Computed values

Ca2La [Cmcm] by r2SCAN meta-GGA -> number of 5d electrons per lanthanum atom in filled states 2.6, occupied La 5d band center relative to the Fermi level -0.89 eV, number of 4f electrons per lanthanum atom in filled states 0.1, occupied La 4f band center relative to the Fermi level -0.62 eV
NbS4I [C2/c] by r²SCAN+rVV10 -> average Nb Bader charge 1.79 e, average S Bader charge -0.41 e, average I Bader charge -0.14 e
Fr4Ca3Br10 [I4/mmm] by r²SCAN+rVV10 shifted to the HSE06 gap -> direct absorption onset at α = 1 μm⁻¹ 5.59 eV, calculated absorption onset energy minus bandgap 0.19 eV, direct absorption onset at α = 10 μm⁻¹ 6.26 eV, optical absorption coefficient for vertical transitions at a wavelength of 589 nm 0.00 per μm, ideal PCE at 0.5 μm absorber thickness (direct transitions only) 0.0 %
BaPt2Sn2 [P4/nmm] by r2SCAN meta-GGA -> abs. cross section per particle volume (small sphere in water, 400–700 nm) 30 μm²/μm³, abs. cross section per particle volume (small sphere in water, 700–1350 nm) 5.3 μm²/μm³
ScRuIrIn [Pmmm] by r2SCAN meta-GGA -> Fermi-level DOS projected onto Sc 3d orbitals (per eV per Sc atom) 0.23, Fermi-level DOS projected onto Ru 4d orbitals (per eV per Ru atom) 0.61, Fermi-level DOS projected onto Ir 5d orbitals (per eV per Ir atom) 0.47, Fermi-level DOS projected onto In 5s orbitals (per eV per In atom) 0.018, Fermi-level DOS projected onto In 5p orbitals (per eV per In atom) 0.18
CoIr3 [Pm-3m] by r2SCAN meta-GGA -> average volume per atom 13.5 Å3/atom
Hf2MoGa [P4/mmm] by r2SCAN meta-GGA -> mean Bader basin volume V_Bader of Hf 15.3 Å3, mean Bader basin volume V_Bader of Mo 21.6 Å3, mean Bader basin volume V_Bader of Ga 20.8 Å3
AlCr5S8 [F-43m] by r2SCAN meta-GGA -> elastic stiffness constant C11 142 GPa, elastic stiffness constant C12 72.0 GPa, elastic stiffness constant C44 47.7 GPa